With PBEsol ΔSCF on r2SCAN+rVV10 geometries, we obtain for a surface Zn atom (bonded to 3 O, and to O of the adsorbate; 1.3 Å below the adsorbate-free surface's top heavy atom; one of 2 alike) beside the adsorbed product of the step OH* + H2O2 → OOH* + H2O on (0001)-oriented wurtzite-phase ZnO, surface-hydroxylated to 5.6 bridging OH groups/nm² (adsorption density 0.92 nm⁻²) (remark: the slab has an unscreened polarization field; the slab's own field lowers the top's lines by roughly 0.2 eV against the substrate's; the product may have lower forms) a XPS chemical shift of Zn 2p3/2 from the substrate component of 0.04 eV.